{"formula": "(10-10) hexagonal Ti2RuAl3 surface", "sg": "P63/mmc", "case": "4.4 Å film", "xc": "r2SCAN", "surface energy σ [J/m²]": 1.72}
{"formula": "SrMg6Al2", "sg": "P4/mmm", "case": "neutral B interstitial, 72-atom cell", "xc": "PBEsol", "DOS near EF (about ±0.4 eV) [states/eV per atom]": 0.433}
{"formula": "(001) monoclinic IrInO4 surface", "sg": "P21/c", "case": "5.2 Å film", "xc": "PBEsol", "surface energy σ [J/m²]": 1.38}
{"formula": "TaNi2P2", "sg": "P-3m1", "case": "(11-20) surface, 14.6 Å film", "xc": "optB86b-vdW", "remark": "doubtful: it includes the strain energy of another functional's geometry", "surface energy σ [J/m²]": 1.73}
{"formula": "ZrTaCo4", "sg": "F-43m", "case": "neutral Co vacancy, 24-atom cell", "xc": "AM05", "DOS near EF (about ±0.4 eV) [states/eV per atom]": 1.441, "spin polarization near EF [%]": -10.91, "total spin moment ms of the cell [μ_B]": 4.075, "maximum local spin moment [μ_B]": 0.577}
{"formula": "(101) tetragonal BaMgAsH surface", "sg": "P4/nmm", "case": "11.9 Å film", "xc": "LDA", "ionisation energy [eV]": 4.86}
{"formula": "Ag3Pd3Sn2", "sg": "Pmm2", "xc": "PBEsol", "V/N [Å^3/atom]": 16.7}
{"formula": "(001) orthorhombic Hf2N surface", "sg": "Pnnm", "case": "9.6 Å film", "xc": "HSE06", "calculated VBM–CBM gap [eV]": 0.00}
{"formula": "hexagonal Rh6In3B2Sn2", "sg": "P-62m", "case": "neutral missing indium atom (v_In), 26-atom cell, from the pure elements", "xc": "HSE06", "remark": "doubtful: it includes the strain energy of another functional's geometry", "E_form [eV]": 2.98}
{"formula": "triclinic MgBe3Cd2Se6", "sg": "P1", "xc": "SCAN", "remark": "doubtful: it includes the strain energy of another functional's geometry", "formation energy [eV atom⁻¹]": -0.89}
{"formula": "(100) tetragonal Cs2CuAuCl2Br4 surface", "sg": "I4/mmm", "case": "14.9 Å film", "xc": "HSEsol", "electron affinity (EA) [eV]": 4.99}
{"formula": "6R-TaS2", "sg": "R3m", "case": "In substituting for Ta (site 1 of 2), 1 in 8", "xc": "TM", "DOS near EF (about ±0.4 eV) [states/eV per atom]": 0.443}